Simulation summary

compound  symmetry  case  method  remark  result
reaction Ru(EtCp)2* → Ru(cyclo[C(CHCH3)CHCHCHCH])(EtCp)* + H* on Ru(0001)  -  -  harmonic transition-state theory on optB88-vdW//rev-vdW-DF2  the same calculation in rev-vdW-DF2 missed its lab check on barriers  200 °C forward rate constant, log10(k/s⁻¹) 8.6; 300 °C forward rate constant, log10(k/s⁻¹) 9.4; 400 °C forward rate constant, log10(k/s⁻¹) 10.0; log10 of the reverse rate constant in s⁻¹ at 300 °C, per site at unit coverages -7.4; log10 of the probability of reaction per surface impingement from the gas at 300 °C 0.0
aqueous conversion of [In(NH3)2(H2O)4]³⁺ (octahedral, singlet) to [In(NH3)2(H2O)5]³⁺ (pentagonal bipyramidal, singlet)  -  balancing H2O in the liquid state  ωB97M-V/SMD//B3LYP-D4 with 12 explicit outer waters and a learned potential's vibrations  not checked against measurements; unsure by about 10 kJ/mol  ΔG° at 25 °C 23.0 kJ/mol
unsupported 5-cation-layer ZrO$_{2}$ (101) slab cleaved from the tetragonal P42/nmc phase  -  indexed with a = 3.6 Å, b = 3.6 Å, c = 5.2 Å, coverage of 6 H$_{2}$O per 45 Å² on each surface  one-shot HSE06 on r2SCAN+rVV10 orbitals and geometries  not checked against measurements  formation energy relative to monoclinic P21/c bulk and gas-phase H$_{2}$O at 0 K -69.5 meV per cation; parent bulk phase energy with the monoclinic (P21/c) bulk set to zero 96.6 meV per cation
hexafluorobutadiene adsorbed on bare rutile TiO2(110)  -  adsorbed as the whole molecule, 0.87 per square nanometre  rev-vdW-DF2//r2SCAN+rVV10  not checked against measurements; the gap nearly closes, so it's sensitive to the cell and method; depends on the slab's thickness  E$_{slab}$+ads − E$_{slab}$ − E$_{ads}$,free -1.24 eV
amorphous InGaZnO4 of low density (4.75 g/cm³)  -  O atom (neighbours Ga at 1.82 Å (which has 4 O), In at 2.13 Å (5 O), In at 2.22 Å (5 O)), defect-free, quenched sample 2, 1 eV broadening, energy scale calibrated to ZnO's measured peak  r2SCAN with half a core hole  such values missed their lab check; a learned potential made the glass  oxygen K-edge photoabsorption onset (defined by σ reaching 0.25 Mb) 531.52 eV; intensity-weighted mean energy of the O K-edge absorption (528–548 eV) 538.56 eV; location of the 1st of 2 maxima in the O K-edge absorption cross-section 533.4 eV; absorption peak position E$_{peak}$ at the O K edge (peak 2 of 2) 537.8 eV
isolated neutral Si–As diatomic system  -  lowest-energy electronic solution found, head-on encounter, energy as E$_{CM}$  scalar-relativistic r2SCAN  not checked against measurements  classical turning point at 1 eV 1.632 angstrom; classical turning point at 3 eV 1.567 angstrom; classical turning point at 10 eV 1.423 angstrom; classical turning point at 30 eV 1.213 angstrom; classical turning point at 100 eV 0.930 angstrom; classical turning point at 300 eV 0.702 angstrom
aqueous-phase hydrolysis of the Ge-Si linkage by water in the Ge(GeH$_{3}$)$_{2}$(OH)-SiH$_{3}$ cluster representing SiGe  -  direct mechanism in pure water, no adduct, 3 extra explicit H2O  ωB97M-V/C-PCM//B3LYP-D4  this method missed its lab check  Gibbs free energy of association of the separated reactants into the reactant complex at 25 °C 19.9 kJ/mol; Gibbs energy at 25 °C of the activated complex (forming Ge···O, breaking Ge···Si, transfer of H) minus that of the isolated reactants 174.5 kJ/mol; ΔG of the product complex vs. separated reactants (25 °C) 9.4 kJ/mol
amorphous indium gallium zinc oxide with an atomic ratio of In:Ga:Zn = 5:1:3  -  In atom (with a share of the trapped electrons; neighbours O at 2.14, 2.18 and 2.20 Å; nearest metal In at 2.84 Å; 4.04 Å from the defect) at interstitial H (charge -1; as a hydroxyl; nearest metals Zn at 2.5 Å, Zn at 2.6 Å, Zn at 2.6 Å, In at 2.9 Å and In at 2.9 Å)  LAK on r2SCAN geometries  such values missed their lab check, which had only other elements; a learned potential made the glass; metals trap two of the electrons, and in HSE06 such forms are almost never as stable as charge +1; includes a lasting rearrangement of the glass  indium-115 quadrupolar coupling C_Q 320 MHz; electric field gradient asymmetry parameter 0.61
gaseous NbI  -  -  ωB97M(2)//PBE0-D3(BJ)  -  energy of the broken-symmetry triplet relative to the quintet 63.4 kJ/mol
alpha-quartz SiO2  P3221  C on O's site next to interstitial Cu, charge 0, spin 1/2, about C1 symmetry, nucleus: O with 2 Si at 1.60 to 1.65 Å, 2.79 Å from the atom with the most spin  hybrid DFT (HSE06)  -  local p-channel spin population (PAW-sphere projection) 0.007 electrons
wurtzite ZnO with Li on 4.17% of the cation sites and Al on 4.17% of the cation sites  -  stress-free, one quasi-random Zn44Li2Al2O48 cell, single domain  DFT (LDA)  not checked against measurements  elastic tensor component C$_{11}$ 214 GPa; elastic tensor component C$_{12}$ 131 GPa; elastic tensor component C$_{13}$ 115 GPa; elastic tensor component C$_{33}$ 228 GPa; elastic tensor component C$_{44}$ 38 GPa
a-HfO$_{2}$ with an OH site density of 6.7 sites/nm²  -  HfCl4 adsorbed on a full inhibitor layer of CF3COOH (bound by CF3COOH + OH* → C2O2F3* + H2O; 4.2 per nm²), less one molecule per cell,, 1.19 nm² supercell  ωB97M-V//r2SCAN+rVV10  not checked against measurements; one patch of a glass that a learned potential made  adsorption energy of the intact molecule, negative when bound -0.88 eV
elemental silicon-I  -  Cl$_{i}$-Sb$_{Si}$ associate, total magnetic moment 1 μB for q = +1 and 0 μB for q = 0, metastable configuration at q = 0  HISS  one charge is never the lowest (negative U); the pair isn't bound at some charges; one vibration describes it poorly; such barriers missed their lab check, and real ones can be far lower  Marcus barrier for electron capture in charge state +1 0.00 eV
β-Ga2O3  C2/m  interstitial Ga, charge +2, spin 1/2, about Cs symmetry, nucleus: Ga with 4 O at 1.86 to 2.00 Å and 1 Ga at 2.49 Å, part of the defect, 2.49 Å from the atom with the most spin  r2SCAN on HSE06 geometries  this charge is never the stable one; the isotropic part lacks core polarization; in a test radical the isotropic part was over 25% off the all-electron value  ⁶⁹Ga isotropic hyperfine coupling 903 MHz; anisotropic part (A∥ − a$_{iso}$)/2 of the ⁶⁹Ga hyperfine interaction 43.5 MHz
an N vacancy near the interface of Si3N4 on Si(001)  -  3.2 Å into the amorphous Si3N4 from interface 1, at a site bonded to 3 Si  hybrid DFT (HSE06)  one site in one model; the defect moves or rebonds away from this site; this method missed its lab check  disproportionation energy U_eff for 2 D^q → D^(q+1) + D^(q−1), q = 0 -0.23 eV
amorphous Ga-Zn-O with Ga:Zn = 1:5  -  O atom (bonded to 1 Ga and 2 Zn; 3.85 Å from the defect) at interstitial H (charge +1; as a hydroxyl; nearest metals Ga at 2.3 Å, Zn at 2.6 Å, Ga at 2.7 Å, Zn at 2.9 Å and Zn at 3.1 Å)  HSE06 on r2SCAN geometries  such values missed their lab check; a learned potential made the glass  C_Q (e²qQ/h) of ¹⁷O 5.67 MHz